First-principles data

- solid In(C5H10NOS)(Et)2 (C5H10NOS has SMILES CCN(CC)C(=O)[S-]), molecules joined by long bonds, space group P21/c, 4 formula units per primitive cell: r2SCAN+rVV10//rev-vdW-DF2 (remark: the same calculation in rev-vdW-DF2 missed its lab check on differences between like compounds) vibrationless sublimation energy Δ_subE at 0 K 139.0 kJ mol⁻¹, enthalpy of sublimation at 298 K 134.6 kJ mol⁻¹